DFT results

amorphous In-Ga oxide (In:Ga = 1:5), In atom (bonded to 6 O; 2.61 Å from the defect) at interstitial H (charge +1; as a hydroxyl; nearest metals Ga at 2.3 Å, In at 2.6 Å, Ga at 2.7 Å, In at 2.9 Å and In at 2.9 Å) by r2SCAN meta-GGA (remark: such values missed their lab check, which had only other elements; a learned potential made the glass) => C_Q(¹¹⁵In) -156 MHz, EFG asymmetry parameter η 0.82
non-crystalline In-Zn oxide of metal composition In:Zn = 2:1, In atom (bonded to 5 O at 2.05 to 2.32 Å), no defects, quench #4 by LAK on r2SCAN geometries (remark: such values missed their lab check, which had only other elements; a learned potential made the glass) => C_Q(¹¹⁵In) 318 MHz
amorphous In-Zn oxide (In:Zn = 5:1), In atom (bonded to 5 O; 3.91 Å from the defect) at interstitial H (charge +1; as a hydroxyl; nearest metals In at 2.6 Å, In at 2.8 Å, In at 2.9 Å, In at 2.9 Å and In at 3.1 Å) by LAK on r2SCAN geometries (remark: such values missed their lab check, which had only other elements; a learned potential made the glass) => C_Q(¹¹⁵In) 235 MHz
low-density amorphous structure of InGaZnO4 at 5.53 grams per cubic centimetre, In atom (bonded to 6 O; to 5 O without the defect; 2.77 Å from the defect) at interstitial H (charge +1; as a hydroxyl; nearest metals In at 2.7 Å, In at 2.8 Å, In at 3.0 Å, Ga at 3.2 Å and Ga at 3.3 Å) by r2SCAN meta-GGA (remark: such values missed their lab check, which had only other elements; a learned potential made the glass; includes a lasting rearrangement of the glass) => C_Q(¹¹⁵In) -196 MHz, EFG asymmetry parameter η 0.62
non-crystalline In-Ga oxide of metal composition In:Ga = 2:1, In atom (bonded to 6 O; 2.76 Å from the defect) at interstitial H (charge -1; as a hydroxyl; nearest metals In at 2.1 Å, In at 2.4 Å, In at 2.4 Å, In at 2.7 Å and In at 2.8 Å) by HSE06 on r2SCAN geometries (remark: such values missed their lab check, which had only other elements; a learned potential made the glass; the structure isn't a minimum in HSE06; it may ionize in a larger cell; metals trap two of the electrons, and in HSE06 such forms are almost never as stable as charge +1) => C_Q(¹¹⁵In) 138 MHz
amorphous oxide with a metal composition of In:Ga:Zn = 10:1:1, In atom (bonded to 5 O; 3.31 Å from the defect) at two interstitial H from a split H2 (charge 0; as one H on metal and a hydroxyl; the metals nearest to either H are In at 1.9 Å, In at 2.0 Å, In at 2.5 Å, In at 2.6 Å and In at 2.7 Å) by LAK on r2SCAN geometries (remark: such values missed their lab check, which had only other elements; a learned potential made the glass) => C_Q(¹¹⁵In) -372 MHz
amorphous In-Ga-Zn oxide (In:Ga:Zn = 3:2:1), In atom (bonded to 6 O at 2.15 to 2.32 Å), defect-free, quenched sample 3 by LAK on r2SCAN geometries (remark: such values missed their lab check, which had only other elements; a learned potential made the glass) => C_Q(¹¹⁵In) 114 MHz
amorphous oxide with a metal composition of In:Ga:Zn = 5:1:3, In atom (bonded to 6 O; to 5 O without the defect; 2.56 Å from the defect) at interstitial H (charge -1; as a hydroxyl; nearest metals Zn at 2.6 Å, Zn at 2.6 Å, In at 2.6 Å, In at 2.6 Å and Ga at 2.7 Å) by HSE06 on r2SCAN geometries (remark: such values missed their lab check, which had only other elements; a learned potential made the glass; metals trap two of the electrons, and in HSE06 such forms are almost never as stable as charge +1; includes a lasting rearrangement of the glass) => C_Q(¹¹⁵In) -112 MHz
non-crystalline In-Zn oxide of metal composition In:Zn = 1:1, In atom (with a share of the trapped electrons; neighbours O at 2.15, 2.29, 2.29, 2.36 and 2.38 Å; nearest metal Zn at 2.79 Å; 3.97 Å from the defect) at an O vacancy holding one H (charge -1; as H on metal; the missing O was bonded to 1 In and 2 Zn; nearest metals Zn at 1.8 Å, In at 2.4 Å, Zn at 2.4 Å, In at 3.4 Å and Zn at 3.7 Å) by LAK on r2SCAN geometries (remark: such values missed their lab check, which had only other elements; a learned potential made the glass; it may ionize in a larger cell; metals trap two of the electrons, and in HSE06 such forms are almost never as stable as charge +1) => C_Q(¹¹⁵In) 219 MHz, EFG asymmetry parameter η 0.40
amorphous In-Ga-Zn oxide (In:Ga:Zn = 5:1:6), In atom (with a share of the trapped electrons; neighbours O at 2.08, 2.16 and 2.19 Å; H at 2.24 Å; nearest metal Zn at 2.56 Å; 1.97 Å from the defect) at an O vacancy with one H 3.7 Å away (charge -1; as H on metal; the missing O was bonded to 2 In and 2 Zn; the metals nearest to the vacant site are Zn at 1.8 Å, In at 2.0 Å, Zn at 2.3 Å, In at 2.7 Å and In at 3.4 Å) by HSE06 on r2SCAN geometries (remark: such values missed their lab check, which had only other elements; a learned potential made the glass; it may ionize in a larger cell; metals trap two of the electrons, and in HSE06 such forms are almost never as stable as charge +1) => C_Q(¹¹⁵In) 272 MHz, EFG asymmetry parameter η 0.85
amorphous In-Ga-Zn oxide (In:Ga:Zn = 2:3:1), In atom (bonded to 5 O and 1 H; to 6 O without the defect; 2.33 Å from the defect) at an O vacancy holding one H (charge +1; as H on metal; the missing O was bonded to 1 In, 2 Ga and 1 Zn; nearest metals Ga at 2.0 Å, Zn at 2.1 Å, In at 2.3 Å, Ga at 2.4 Å and Ga at 3.4 Å) by r2SCAN meta-GGA (remark: such values missed their lab check, which had only other elements; a learned potential made the glass; includes a lasting rearrangement of the glass) => C_Q(¹¹⁵In) 337 MHz, EFG asymmetry parameter η 0.44
amorphous oxide with a metal composition of In:Ga:Zn = 3:1:1, In atom (bonded to 5 O; to 6 O without the defect; 2.56 Å from the defect) at an O vacancy with one H 2.7 Å away (charge -1; as H on metal; the missing O was bonded to 4 In; the metals nearest to the vacant site are In at 1.9 Å, In at 2.3 Å, In at 2.6 Å, In at 2.7 Å and In at 2.8 Å) by LAK on r2SCAN geometries (remark: such values missed their lab check, which had only other elements; a learned potential made the glass; it may ionize in a larger cell; metals trap two of the electrons, and in HSE06 such forms are almost never as stable as charge +1) => C_Q(¹¹⁵In) -270 MHz